Calculated properties

r2SCAN predicts that LiRhAl2 (R-3m) has a compression modulus of 115 GPa.
r2SCAN gives YThSi2 (P21/m) a compression modulus of 97 GPa.
r2SCAN gives monoclinic Pt3Si a compression modulus of 219 GPa.
r2SCAN gives SmRuGe (Pnma) a compression modulus of 124 GPa.
r²SCAN+rVV10 predicts that SnP3 (R-3m) has a compression modulus of 52 GPa.
r2SCAN predicts that Nd8V7SiO32 (I222) has a compression modulus of 128 GPa.
r2SCAN gives Ni4Sn3Sb9 (Cm) a compression modulus of 81 GPa.
r2SCAN predicts that Ti2RuBe (P4/mmm) has a compression modulus of 172 GPa.